[r²SCAN] YFe3RhAs12 (P21/m): shear modulus = 95 GPa, Young's modulus = 230 GPa